DFT results

According to HSE06 hybrid DFT, monoclinic ScTaO₄ (scandium orthotantalate) (P2₁) has a calculated bandgap energy of 4.6 eV.
At the vdW-DF-C09 level, orthorhombic AuAlTeSe (Pmm2) (at 2 GPa) shows a calculated bandgap energy of 0.0 eV.
At the PBE+rVV10L level, B2 MnNi (+1.2% biaxial strain in the (110) plane) (remark: not the ground state) shows a calculated bandgap energy of 0.0 eV. Experimentally, unstrained MnNi (L1_0, P4/mmm) has a band gap of 0 eV (a metal, no gap).
At the HSE06@PBE level, hexagonal LaH₂F (P6/mmm) shows a calculated bandgap energy of 3.3 eV.
At the DFT (PBE) level, trigonal LaBiAl₂O₆ (P3̄m1) shows a calculated bandgap energy of 2.2 eV.
According to DFT (PBE), InAlPAs (P3m1) has a calculated bandgap energy of 0.7 eV.
At the DFT (PBEsol) level, a sheet of GeBiSbS4 (+2% biaxial strain in its plane) shows a calculated bandgap energy of 0.5 eV.
At the GW (G0W0 from PBE) level, MgHgZnTe3 (P3m1) (-4.5% biaxial strain in the (0001) plane) shows a calculated bandgap energy of 0.8 eV.
According to HSEsol, tetragonal ZrSnTe (P4/nmm) has a calculated bandgap energy of 0.0 eV.
At the DFT (PBEsol) level, orthorhombic MnCoPdNi (Pmm2) shows a calculated bandgap energy of 0.0 eV.
At the DFT (PBE) level, rhombohedral CdAl₄ (R3̄m) (+2% uniaxial strain along [11-20], other dimensions held) shows a calculated bandgap energy of 0.0 eV.
At the HSE06 hybrid DFT level, Pb2ZrTiO6 (P4/mmm) shows a calculated bandgap energy of 2.9 eV.
According to HSE06@PBE, orthorhombic Sr₂OCl₂ (Cmmm) (at 3 GPa) has a calculated bandgap energy of 5.0 eV.
At the PBE0 level, RbCdBr3 (P63mc) shows a calculated bandgap energy of 4.5 eV.
At the revPBE level, monoclinic PtRuNi₂Si₄ (Pm) shows a calculated bandgap energy of 0.0 eV.
At the PBE+SOC level, rutile germanium(IV) oxide (at 9 GPa) shows a calculated bandgap energy of 2.1 eV. When GeO2 (rutile, P42/mnm) at ambient pressure is measured, the band gap is 4.68 eV.
At the HSEsol level, Cd3Be3SSe5 (P3m1) shows a calculated bandgap energy of 1.8 eV.
At the DFT-LDA level, monoclinic RuPdNi₂Ge₄ (Pm) (+2.25% biaxial strain in the (100) plane, other dimensions held) shows a calculated bandgap energy of 0.0 eV.
At the HSE06@PBE level, pyrochlore cadmium pyrotantalate (+6.75% shear strain between [001] and [110]) shows a calculated bandgap energy of 3.5 eV. In experiments on unstrained Cd2Ta2O7 (Fd-3m), the band gap is 3.35 eV.
According to DFT (PBEsol), VCoNiSi6 (I4mm) has a calculated bandgap energy of 0.0 eV.
At the rev-vdW-DF2 level, orthorhombic WMo₃Te₈ (Imm2) shows a calculated bandgap energy of 0.7 eV.
According to PBEsol0, trigonal Cd₂HgSeTe₂ (P3m1) (-0.75% biaxial strain in the (0001) plane) (remark: doubtful: the run may have ended in a false, metastable or unconverged electronic or spin state) has a calculated bandgap energy of 0.0 eV.
At the HSE06@PBE level, trigonal InGa₃S₄ (P3m1) shows a calculated bandgap energy of 2.0 eV.
At the GW (G0W0 from PBE) level, cubic SrTiO3 (Pm-3m) shows a calculated bandgap energy of 3.3 eV. Experimentally, SrTiO3 (Pm-3m) has a band gap of 3.25 eV (perovskite, indirect).